Ni3AgAu2In6 (space group R-3), (0001) plane strained biaxially by +4.5% / WC / DOS near EF (about ±0.4 eV): 0.495 states/eV per atom
CaNiGe (space group P4/nmm) / HSE06 / lowest zone-center optical phonon frequency (negative if imaginary): 51.34 cm-1
Ba2AsI (space group R-3m) / PET-MAD-S 1.6 (machine-learned potential) / frequency of the highest optical mode at Γ in the computed cell: 137.2 cm-1
pyrochlore Lu2V2O7 (space group Fd-3m), +2.4% uniaxial strain along [110] / HSE06 / net magnetization: 0.18 Bohr magnetons per atom [observed: unstrained Lu2V2O7 (pyrochlore, Fd-3m): saturation moment per atom = 0.169 μB (4.2 K)]